Computed values

According to RPBE, Pd₂₁Ge₈ [I4₁/a] (remark: +2.23 eV and +2.44 eV on other faces) has an energy of adsorption of O minus that of CO using the Hammer–Hansen–Nørskov revised PBE (RPBE) functional of 2.45 eV.
According to RPBE, Tb₂Pd₅Ge₂ [C2/m] (slab: large) (remark: −0.57 eV on another face) has an energy of adsorption of O minus that of CO using the Hammer–Hansen–Nørskov revised PBE (RPBE) functional of -0.035 eV.